[HSE06-D3(BJ)//r²SCAN+rVV10] amorphous HfO2 surface bearing 6.7 OH groups per nm², reaction FC6H4NH2 → FC6H4NH2* (which only swaps a proton with the surface), simulation cell cross-section 1.19 nm² (remark: not checked against measurements; one patch of a glass that a learned potential made; other bonds change too; the step only swaps a proton, and leaves the molecule whole): reaction energy from the separated reactants to the adsorbed products = -1.52 eV
[optB88-vdW//r²SCAN+rVV10] pristine W(110), reaction Mo(CO)6 → Mo(CO)5* + CO* at a full inhibitor layer of hexafluoroacetylacetone (enol) (bound by Hhfac → C5HO2F6* + ½ H2; 2.0 per nm²), simulation cell cross-section 1.48 nm² (remark: not checked against measurements; the inhibitors move aside, over an unknown barrier): reaction energy from the separated reactants to the adsorbed products = -0.59 eV